DFT results

| Compound | Case | Method | Remark | Result |
|---|---|---|---|---|
| cubic zinc-blende ZnO with 25% of the cations substituted by Mg | stress-free, one quasi-random Zn36Mg12O48 cell | HSE06 on r2SCAN+rVV10 geometries | not checked against measurements | total energy difference with respect to the wurtzite phase 30.2 meV per formula unit |
| oxidation of the Si–Si bond in the silicon cluster model Si(OH)2F-SiH3 by HO2⁻ in aqueous solution | 3 further explicit waters, etchant at 1 mol/L, multistep oxidation | ωB97M-V/C-PCM//B3LYP-D4 | this method missed its lab check | largest free energy barrier at 25 °C measured from the reactants or any preceding minimum 39.9 kJ mol⁻¹; log10(k_Eyring/s⁻¹) per bond at 25 °C with 1 mol/L etchant 5.8 |